Calculated properties

Task: estimate the rev-vdW-DF2 result for trisilylamine adsorbed on bare NiSi(010), in the setting Pnma, whose b is the shortest axis (coverage 0.89 per nm², reacted: split into Si3NH7 (on Ni and Si), H (on Si) and H (on Ni), 2 Si-H bonds opened) (remark: not checked against measurements; the thin slab distorts; the surface is metastable, as it has a lower form; other products may be lower).
Answer: reactive chemisorption energy, gas-phase reference (negative = exothermic) -2.49 eV

Task: estimate the rev-vdW-DF2//r2SCAN+rVV10 result for InMe3 adsorbed on amorphous Al2O3 with 7.2 OH per nm² (coverage 0.90 per nm², reacted: split into InC2H6 (on O) and CH3 (on Al), 1 In-C bond opened) (remark: not checked against measurements; one small patch, and a learned potential made the glass; the surface is metastable, as it has a lower form; other products may be lower).
Answer: reactive chemisorption energy, gas-phase reference (negative = exothermic) -1.13 eV

Task: estimate the rev-vdW-DF2 result for Br2/Ru(0001), clean surface (coverage 0.99 per nm², reacted: split into 2 × Br (on Ru), 1 Br-Br bond opened) (remark: the same calculation in r2SCAN+rVV10 missed its lab check).
Answer: reactive chemisorption energy, gas-phase reference (negative = exothermic) -5.06 eV

Task: estimate the r2SCAN+rVV10 result for acetylacetone (enol) adsorbed on Si(100)-(2×1), with one NH2 and one H on each dimer, and every NH2 on the same side of the row (coverage 0.85 per nm², reacted: 1 of its O on 1 Si, 1 of its C on 1 Si, inserted into a surface bond, and in the surface 1 Si-Si bond opened) (remark: not checked against measurements; other products may be lower).
Answer: reactive chemisorption energy, gas-phase reference (negative = exothermic) -1.10 eV

Q: What does vdW-DF2 give for octafluorocyclobutane adsorbed on bare θ-TaN(0001), ending in Ta (coverage 1.12 per nm², reacted: split into C4F6 (unbound) and 2 × F (on Ta), 2 C-F bonds opened) (remark: the same calculation in r2SCAN+rVV10 missed its lab check; the surface is metastable, as it has a lower form; other products may be lower)?
A: The reactive chemisorption energy, gas-phase reference (negative = exothermic) is -5.23 eV.

Q: What does r2SCAN+rVV10 give for SiMe2(NMe2)2 adsorbed on bare Si0.5Ge0.5(100), with buckled dimers (p(2×2)) (coverage 0.82 per nm², reacted: split into SiC4H12N (on Ge and Si) and C2H6N (on Si), 1 Si-N bond opened) (remark: this method missed its lab check; one random arrangement of the alloy; other products may be lower)?
A: The reactive chemisorption energy, gas-phase reference (negative = exothermic) is -2.73 eV.

Q: What does rev-vdW-DF2//r2SCAN+rVV10 give for Zr(NMe2)4 adsorbed on bare monoclinic ZrO2(-111) (coverage 0.75 per nm², reacted: split into ZrC6H18N3 (on O and Zr) and C2H6N (on Zr), 1 Zr-N bond opened) (remark: not checked against measurements; other products may be lower)?
A: The reactive chemisorption energy, gas-phase reference (negative = exothermic) is -3.32 eV.

Q: What does vdW-DF2 give for SiI4/Mo(110), clean surface (coverage 0.89 per nm², reacted: split into Si (on Mo) and 4 × I (on Mo), 4 I-Si bonds opened) (remark: the same calculation in r2SCAN+rVV10 missed its lab check)?
A: The reactive chemisorption energy, gas-phase reference (negative = exothermic) is -6.82 eV.

Q: What does vdW-DF2 give for PCl3/Co(0001), clean surface (coverage 1.19 per nm², reacted: split into P (on Co) and 3 × Cl (on Co), 3 P-Cl bonds opened) (remark: the same calculation in r2SCAN+rVV10 missed its lab check; other products may be lower)?
A: The reactive chemisorption energy, gas-phase reference (negative = exothermic) is -4.01 eV.

Q: What does rev-vdW-DF2//r2SCAN+rVV10 give for HCHO/a-SiO2 with 4.1 surface OH groups per nm² (coverage 0.69 per nm², reacted: its O on 1 Si, its C on 1 O, inserted into a surface bond, and in the surface 1 Si-O bond opened) (remark: the same calculation in r2SCAN+rVV10 missed its lab check; one small patch, and a learned potential made the glass; the surface is metastable, as it has a lower form; other products may be lower)?
A: The reactive chemisorption energy, gas-phase reference (negative = exothermic) is -1.49 eV.

Q: What does r2SCAN+rVV10 give for BCl3 adsorbed on bare Ir(111) (coverage 0.98 per nm², reacted: split into BCl2 (on Ir) and Cl (on Ir), 1 B-Cl bond opened) (remark: this method missed its lab check; other products may be lower)?
A: The reactive chemisorption energy, gas-phase reference (negative = exothermic) is -1.71 eV.

Task: estimate the RPBE-D3//r2SCAN+rVV10 result for HfCp2Me2 adsorbed on bare Cu2O(111) (coverage 0.81 per nm², reacted: split into HfC11H13 (on Cu and O) and CH3 (on Cu), 1 Hf-C bond opened) (remark: not checked against measurements; the surface is metastable, as it has a lower form; other products may be lower).
Answer: reactive chemisorption energy, gas-phase reference (negative = exothermic) -2.96 eV

Q: What does rev-vdW-DF2//r2SCAN+rVV10 give for SiH4 adsorption on clean P4_2/mnm GeO2(110) (coverage 0.93 per nm², reacted: split into SiH3 (on O) and H (on Ge), 1 Si-H bond opened) (remark: not checked against measurements; depends on the slab's thickness; other products may be lower)?
A: The reactive chemisorption energy, gas-phase reference (negative = exothermic) is -1.74 eV.

Q: What does r2SCAN+rVV10 give for NF3 adsorption complex on hydroxylated m-HfO2(-111) (2.3 terminal OH/nm², 2.3 bridging OH/nm², 2.3 H2O/nm²) (coverage 0.76 per nm², reacted: split into NOF (with O from the surface, unbound) and 2 × F (on Hf), 2 F-N bonds opened) (remark: not checked against measurements; other products may be lower)?
A: The reactive chemisorption energy, gas-phase reference (negative = exothermic) is -5.01 eV.

Task: estimate the rev-vdW-DF2 result for Si(nPr)Cl3 adsorbed on bare Cu(111) (coverage 1.14 per nm², reacted: split into SiC3H7Cl2 (on Cu) and Cl (on Cu), 1 Si-Cl bond opened) (remark: the same calculation in r2SCAN+rVV10 missed its lab check; other products may be lower).
Answer: reactive chemisorption energy, gas-phase reference (negative = exothermic) -1.14 eV

Task: estimate the r2SCAN+rVV10 result for adsorption of AlCl3 on fluorinated wurtzite ZnO(0001) carrying 5.6 bridging F per square nanometre (coverage 0.92 per nm², reacted: split into AlCl2 (on F and Zn) and Cl (on Zn), 1 Al-Cl bond opened) (remark: not checked against measurements; the slab has an unscreened polarization field; counts from the monomer, though the vapour can be largely dimers; other products may be lower).
Answer: reactive chemisorption energy, gas-phase reference (negative = exothermic) -4.18 eV